{"formula": "Pr2AuP2O", "sg": "C2/m, no. 12", "xc": "r2SCAN", "average Bader charge of Pr [e]": 1.91, "average Bader charge of Au [e]": -0.54, "average Bader charge of P [e]": -0.95, "average Bader charge of O [e]": -1.39}
{"formula": "Tl2Cu2USe4", "sg": "C2/m", "xc": "r2SCAN+rVV10", "average Bader charge of Tl [e]": 0.57, "average Bader charge of Cu [e]": 0.36, "average Bader charge of U [e]": 1.90, "average Bader charge of Se [e]": -0.94}
{"formula": "Y2NbFeSi2", "sg": "P-4m2", "xc": "r2SCAN", "average Bader charge of Y [e]": 1.48, "average Bader charge of Nb [e]": 0.72, "average Bader charge of Fe [e]": -0.14, "average Bader charge of Si [e]": -1.76}
{"formula": "C15H13Cl2N3O5", "sg": "Cc, no. 9", "xc": "r2SCAN+rVV10", "average Bader charge of C [e]": 0.40, "average Bader charge of H [e]": 0.09, "average Bader charge of O [e]": -0.92, "average Bader charge of N [e]": -0.70, "average Bader charge of Cl [e]": -0.24}
{"formula": "YPt2Cu", "sg": "P4/mmm, no. 123", "xc": "r2SCAN", "average Bader charge of Y [e]": 1.76, "average Bader charge of Pt [e]": -0.92, "average Bader charge of Cu [e]": 0.08}
{"formula": "Sc4Hf2C3S3", "sg": "C2/c", "xc": "r2SCAN", "average Bader charge of Sc [e]": 1.72, "average Bader charge of Hf [e]": 1.99, "average Bader charge of C [e]": -2.21, "average Bader charge of S [e]": -1.41}
{"formula": "Mo3CoB3", "sg": "Cmcm", "xc": "r2SCAN", "average Bader charge of Mo [e]": 0.82, "average Bader charge of Co [e]": -0.26, "average Bader charge of B [e]": -0.73}
{"formula": "Sc4ZrRu5", "sg": "P4/mmm, no. 123", "xc": "r2SCAN", "average Bader charge of Sc [e]": 1.49, "average Bader charge of Zr [e]": 1.51, "average Bader charge of Ru [e]": -1.49}
{"formula": "Fr2KAs", "sg": "P63/mmc", "xc": "r2SCAN+rVV10", "average Bader charge of Fr [e]": 0.58, "average Bader charge of K [e]": 0.71, "average Bader charge of As [e]": -1.88}
{"formula": "Y3InTe", "sg": "P21/m", "xc": "r2SCAN+rVV10", "average Bader charge of Y [e]": 1.27, "average Bader charge of In [e]": -2.16, "average Bader charge of Te [e]": -1.65}
{"formula": "C4H9NO3", "sg": "P212121, no. 19", "xc": "r2SCAN+rVV10", "average Bader charge of C [e]": 0.64, "average Bader charge of H [e]": 0.27, "average Bader charge of O [e]": -1.26, "average Bader charge of N [e]": -1.19}
{"formula": "CsPuSeF2", "sg": "Cmcm, no. 63", "xc": "r2SCAN+rVV10", "average Bader charge of Cs [e]": 0.89, "average Bader charge of Pu [e]": 1.95, "average Bader charge of Se [e]": -1.25, "average Bader charge of F [e]": -0.80}
{"formula": "Y2ScAl", "sg": "P4/mmm, no. 123", "xc": "r2SCAN", "average Bader charge of Y [e]": 0.90, "average Bader charge of Sc [e]": 0.44, "average Bader charge of Al [e]": -2.24}
{"formula": "Al3H7S", "sg": "P3m1, no. 156", "xc": "r2SCAN+rVV10", "average Bader charge of Al [e]": 2.38, "average Bader charge of H [e]": -0.80, "average Bader charge of S [e]": -1.56}
{"formula": "ZrVFe", "sg": "Amm2", "xc": "r2SCAN", "average Bader charge of Zr [e]": 1.18, "average Bader charge of V [e]": -0.12, "average Bader charge of Fe [e]": -1.06}
{"formula": "CsCuHgF6", "sg": "Imma", "xc": "r2SCAN", "average Bader charge of Cs [e]": 0.95, "average Bader charge of Cu [e]": 1.76, "average Bader charge of Hg [e]": 1.36, "average Bader charge of F [e]": -0.68}
{"formula": "BaAg2SiTe3S", "sg": "Cm, no. 8", "xc": "r2SCAN+rVV10", "average Bader charge of Ag [e]": 0.22, "average Bader charge of Ba [e]": 1.46, "average Bader charge of Si [e]": 1.47, "average Bader charge of Te [e]": -0.70, "average Bader charge of S [e]": -1.26}
{"formula": "CsLiCoBr4", "sg": "P21/m", "xc": "r2SCAN+U+rVV10", "average Bader charge of Cs [e]": 0.86, "average Bader charge of Li [e]": 0.91, "average Bader charge of Co [e]": 1.06, "average Bader charge of Br [e]": -0.71}
{"formula": "Cs2PoO3", "sg": "P-3, no. 147", "xc": "r2SCAN+rVV10", "average Bader charge of Cs [e]": 0.85, "average Bader charge of Po [e]": 1.98, "average Bader charge of O [e]": -1.23}
{"formula": "tantalum ditelluride (TaTe2)", "sg": "C2/m, no. 12", "xc": "r2SCAN+rVV10", "average Bader charge of Ta [e]": 1.25, "average Bader charge of Te [e]": -0.62}
{"formula": "C17H14Cl2O3", "sg": "P-1", "xc": "r2SCAN+rVV10", "average Bader charge of C [e]": 0.18, "average Bader charge of H [e]": 0.07, "average Bader charge of O [e]": -1.17, "average Bader charge of Cl [e]": -0.26}
{"formula": "Tl2PuBrCl4", "sg": "R-3m, no. 166", "xc": "r2SCAN+rVV10", "average Bader charge of Tl [e]": 0.72, "average Bader charge of Pu [e]": 2.06, "average Bader charge of Br [e]": -0.67, "average Bader charge of Cl [e]": -0.71}
{"formula": "AlCr2VS6", "sg": "R3, no. 146", "xc": "r2SCAN", "average Bader charge of Al [e]": 2.37, "average Bader charge of Cr [e]": 1.41, "average Bader charge of V [e]": 1.56, "average Bader charge of S [e]": -1.12}
{"formula": "Zr10In3Bi3", "sg": "P-62m, no. 189", "xc": "r2SCAN", "average Bader charge of Zr [e]": 0.98, "average Bader charge of In [e]": -1.63, "average Bader charge of Bi [e]": -1.64}